zinc-blende ZnS [F-43m], B migration by the interstitial mechanism, path: the lowest for long-range travel, charge +3 | r²SCAN (remark: a rival form or path lies close; not checked against measurements) | migration volume (positive if pressure raises the barrier) -7.6 Å³ | slope of the migration barrier with tensile biaxial strain in the (001) plane (minimum over orientations) 26 meV/% | slope of the migration barrier with tensile biaxial strain in the (001) plane (maximum over orientations) 32 meV/% | slope of the migration barrier with tensile strain under uniaxial stress along [110] (minimum over orientations) -20 meV/% | slope of the migration barrier with tensile strain under uniaxial stress along [110] (maximum over orientations) 46 meV/%
θ-Al2O3 [C2/m], Ca migration by the vacancy mechanism, path: the lowest for long-range travel along one line, on Al's site, paired with a vacancy of Al, charge -4 | PBEsol (remark: depends on the cell's size; a rival form or path lies close; not checked against measurements) | migration volume (positive if pressure raises the barrier) 10.1 Å³ | slope of the migration barrier with tensile biaxial strain in the (001) plane -399 meV/% | slope of the migration barrier with tensile strain under uniaxial stress along [100] -40 meV/%
rutile tin dioxide [P42/mnm], interstitial Br diffusion, path: the lowest for long-range travel along one line, charge +1 | HSE06 (remark: a rival form or path lies close; not checked against measurements) | migration volume (positive if pressure raises the barrier) -0.8 Å³ | slope of the migration barrier with tensile biaxial strain in the (001) plane -96 meV/% | slope of the migration barrier with tensile strain under uniaxial stress along [100] (minimum over orientations) -61 meV/% | slope of the migration barrier with tensile strain under uniaxial stress along [100] (maximum over orientations) 21 meV/%
diamond (carbon), diffusion of the In_C-v_C complex, path: the lowest for long-range travel, charge -2 | r²SCAN (remark: depends on the cell's size; this method missed its lab check) | migration volume (positive if pressure raises the barrier) 6.2 Å³ | slope of the migration barrier with tensile biaxial strain in the (001) plane (minimum over orientations) -522 meV/% | slope of the migration barrier with tensile biaxial strain in the (001) plane (maximum over orientations) 102 meV/% | slope of the migration barrier with tensile strain under uniaxial stress along [110] (minimum over orientations) -257 meV/% | slope of the migration barrier with tensile strain under uniaxial stress along [110] (maximum over orientations) 290 meV/%
cubic Sc2O3 [Ia-3], H migration by the interstitial mechanism, path: the lowest for long-range travel, charge -1 | HSE06 (remark: a rival form or path lies close; not checked against measurements) | migration volume (positive if pressure raises the barrier) 1.4 Å³ | slope of the migration barrier with tensile biaxial strain in the (001) plane (minimum over orientations) -50 meV/% | slope of the migration barrier with tensile biaxial strain in the (001) plane (maximum over orientations) 37 meV/% | slope of the migration barrier with tensile strain under uniaxial stress along [110] (minimum over orientations) -65 meV/% | slope of the migration barrier with tensile strain under uniaxial stress along [110] (maximum over orientations) 40 meV/%
wurtzite BeO [P63mc], Hf migration by the interstitial mechanism, path: the lowest for long-range travel within one plane, charge +4 | PBEsol (remark: a rival form or path lies close; not checked against measurements) | migration volume (positive if pressure raises the barrier) 1.3 Å³ | slope of the migration barrier with tensile biaxial strain in the (001) plane 186 meV/% | slope of the migration barrier with tensile strain under uniaxial stress along [100] (minimum over orientations) -15 meV/% | slope of the migration barrier with tensile strain under uniaxial stress along [100] (maximum over orientations) 127 meV/%
zinc-blende InP [F-43m], Pt migration by the interstitial mechanism, path: the lowest for long-range travel, charge 0 | r²SCAN (remark: this method missed its lab check) | migration volume (positive if pressure raises the barrier) -3.1 Å³ | slope of the migration barrier with tensile biaxial strain in the (001) plane (minimum over orientations) 10 meV/% | slope of the migration barrier with tensile biaxial strain in the (001) plane (maximum over orientations) 13 meV/% | slope of the migration barrier with tensile strain under uniaxial stress along [110] (minimum over orientations) -25 meV/% | slope of the migration barrier with tensile strain under uniaxial stress along [110] (maximum over orientations) 35 meV/%
zinc oxide, interstitial S diffusion, path: the lowest for long-range travel, charge 0 | HSE06 (remark: a rival form or path lies close; not checked against measurements) | migration volume (positive if pressure raises the barrier) -0.2 Å³ | slope of the migration barrier with tensile biaxial strain in the (001) plane -23 meV/% | slope of the migration barrier with tensile strain under uniaxial stress along [100] (minimum over orientations) -29 meV/% | slope of the migration barrier with tensile strain under uniaxial stress along [100] (maximum over orientations) 39 meV/%
niobium, diffusion of the Ti_Nb-v_Nb complex, path: the lowest for long-range travel | r²SCAN (remark: a rival form or path lies close; an unconfirmed saddle; the same calculation in PBEsol missed its lab check) | migration volume (positive if pressure raises the barrier) -0.6 Å³ | slope of the migration barrier with tensile biaxial strain in the (110) plane (minimum over orientations) -74 meV/% | slope of the migration barrier with tensile biaxial strain in the (110) plane (maximum over orientations) 73 meV/% | slope of the migration barrier with tensile strain under uniaxial stress along [100] (minimum over orientations) -2 meV/% | slope of the migration barrier with tensile strain under uniaxial stress along [100] (maximum over orientations) 4 meV/%
bcc tantalum, diffusion of the In_Ta-v_Ta complex, path: the lowest for long-range travel | PBEsol (remark: a rival form or path lies close; this method missed its lab check) | migration volume (positive if pressure raises the barrier) 0.3 Å³ | slope of the migration barrier with tensile biaxial strain in the (110) plane (minimum over orientations) -65 meV/% | slope of the migration barrier with tensile biaxial strain in the (110) plane (maximum over orientations) 41 meV/% | slope of the migration barrier with tensile strain under uniaxial stress along [100] (minimum over orientations) -14 meV/% | slope of the migration barrier with tensile strain under uniaxial stress along [100] (maximum over orientations) 6 meV/%
α-calcium fluoride, diffusion of the Al_Ca-v_Ca complex, path: the lowest for long-range travel, charge -1 | HSE06 (remark: a rival form or path lies close; not checked against measurements) | migration volume (positive if pressure raises the barrier) 7.1 Å³ | slope of the migration barrier with tensile biaxial strain in the (001) plane (minimum over orientations) -103 meV/% | slope of the migration barrier with tensile biaxial strain in the (001) plane (maximum over orientations) 30 meV/% | slope of the migration barrier with tensile strain under uniaxial stress along [110] (minimum over orientations) -82 meV/% | slope of the migration barrier with tensile strain under uniaxial stress along [110] (maximum over orientations) 98 meV/%
cubic Y2O3 [Ia-3], Mn migration by the interstitial mechanism, path: the lowest for long-range travel, charge +2 | HSE06 (remark: a rival form or path lies close; not checked against measurements) | migration volume (positive if pressure raises the barrier) -0.7 Å³